[DFT-LDA] B2 PdIn, ε_biax = +2% in the (111) plane, all other strains zero (remark: without LO-TO splitting): maximum zone-center phonon frequency (no LO-TO splitting) = 146 cm^-1
[r²SCAN] elpasolite Cs2NaLuBr6 (Fm-3m) (remark: doubtful): mh* (harmonic average over directions) = 1.384 m_0